Calculated properties

| compound | system | functional | remark | result |
|---|---|---|---|---|
| amorphous SiO2 with 4.1 OH per nm² | etch step (*O)2Si(OH)2 + H2O(g) + H2O(g) → (*O)Si(OH)3 + *OH + H2O(g) (H2O breaking the Si-O back bond, with a second H2O as the proton's relay; once the site has reacted with 1 H2O), at the Si that starts bonded to O at 1.61, O at 1.63, O at 1.63 and O at 1.63 Å, whose 1.63 Å bond breaks, 1.45 nm² cell | r2SCAN+rVV10 | not checked against measurements; one patch of a glass that a learned potential made; one site of one small amorphous model; the surface is metastable, as it has a lower form | co-adsorption energy of both molecules before reaction (negative if bound) -1.46 eV; reaction energy (from the separated reactants to the separated products) -0.33 eV; reaction energy (from the separated reactants to the separated products, at the best site found) -0.39 eV; reaction energy (from the separated reactants to the adsorbed products, before desorption) -0.92 eV; desorption energy of the gaseous product 0.59 eV |
| Si(111), with one H on each top Si atom | etch step (*Si)GeH2Cl + HF(g) + H2O(g) → *SiH + GeH2ClF(g) + H2O(g) (HF breaking the last Ge-Si back bond, with H2O as the proton's relay), 1.15 nm² cell | RPBE//r2SCAN+rVV10 | not checked against measurements | co-adsorption energy of both molecules before reaction (negative if bound) -0.35 eV; reaction energy (from the separated reactants to the separated products) -0.35 eV; reaction energy (from the separated reactants to the adsorbed products, before desorption) -0.21 eV; desorption energy of both gaseous products -0.14 eV |
| Si0.5Ge0.5(100)-(2×1) with one H per dimer atom | etch step (*Si)SiF3 + HF(g) + H2O(g) → *SiH + H2O(g) + SiF4(g) (HF breaking the last Si-Si back bond, with H2O as the proton's relay; once the site has reacted with 2 HF), at a site where one Si atom starts bonded to F at 1.58, F at 1.59, F at 1.59, Si at 2.33 Å, 1.22 nm² cell | RPBE//r2SCAN+rVV10 | not checked against measurements; one random arrangement of the alloy | co-adsorption energy of both molecules before reaction (negative if bound) -0.29 eV; reaction energy (from the separated reactants to the separated products) -1.86 eV; reaction energy (from the separated reactants to the adsorbed products, before desorption) -1.61 eV; desorption energy of both gaseous products -0.25 eV |
| (0001) surface of β-Si3N4 with 6.0 NH2 nm⁻² and 6.0 NH nm⁻² | etch step (*N)2(*NH)Si(NH2) + HF(g) + NH3(g) → (*N)2(*NH)SiF + NH3(g) + NH3(g) (HF replacing NH2, with NH3 as the proton's relay), 1.50 nm² cell | HSE06-D3(BJ)//r2SCAN+rVV10 | not checked against measurements | co-adsorption energy of both molecules before reaction (negative if bound) -1.17 eV; reaction energy (from the separated reactants to the separated products) -0.90 eV |
| amorphous Al2O3 with 7.2 OH per nm² | etch step *Al + *OH + HF(g) + H2O(g) → *Al-F + H2O(g) + H2O(g) (HF turning OH into H2O, with H2O as the proton's relay), 1.11 nm² cell | ωB97M-V//r2SCAN+rVV10 | not checked against measurements; one patch of a glass that a learned potential made; the surface is metastable, as it has a lower form | co-adsorption energy of both molecules before reaction (negative if bound) -1.43 eV; reaction energy (from the separated reactants to the separated products) -0.50 eV; reaction energy (from the separated reactants to the separated products, at the best site found) -0.70 eV; reaction energy (from the separated reactants to the adsorbed products, before desorption) -1.45 eV |
| Ge(100)-(2×1) slab, one SH plus one H per dimer, every SH on the same row side | etch step (*Ge)2(*GeH)Ge(SH) + HF(g) + HF(g) → (*Ge)2(*GeH)GeF + HF(g) + H2S(g) (HF replacing SH, with a second HF as the proton's relay), at a site where one Ge atom starts bonded to S at 2.26, Ge at 2.45, Ge at 2.46, Ge at 2.50 Å, 1.28 nm² cell | ωB97M-V//r2SCAN+rVV10 with a CCSD(T) cluster correction | not checked against measurements | co-adsorption energy of both molecules before reaction (negative if bound) -0.67 eV; reaction energy (from the separated reactants to the separated products) 0.22 eV; reaction energy (from the separated reactants to the adsorbed products, before desorption) -0.45 eV; desorption energy of both gaseous products 0.67 eV |
| amorphous HfO2 (6.7 OH/nm²) | etch step *Hf + *OH + HF(g) + H2O(g) → *Hf-F + H2O(g) + H2O(g) (HF turning OH into H2O, with H2O as the proton's relay), 1.19 nm² cell | rev-vdW-DF2//r2SCAN+rVV10 | not checked against measurements; one patch of a glass that a learned potential made | co-adsorption energy of both molecules before reaction (negative if bound) -1.54 eV; reaction energy (from the separated reactants to the separated products) -0.54 eV; reaction energy (from the separated reactants to the separated products, at the best site found) -0.72 eV; reaction energy (from the separated reactants to the adsorbed products, before desorption) -1.56 eV |